First-principles data

Within DFT (r2SCAN), MnCoSe2 (I-42d, no. 122) is found to have a net spin moment of 0.5 μB per atom.
Mn2K3Cl7 (I4/mmm, no. 139) was studied in r2SCAN+U, where its net spin moment equals 0.0 μB per atom.
Within DFT (r2SCAN), NaMn2GaO4 (Pmn21) is found to have a net spin moment of 0.0 μB per atom.
LaMnFeO6 (P312) was studied in DFT (r2SCAN), where its net spin moment equals 0.0 μB per atom.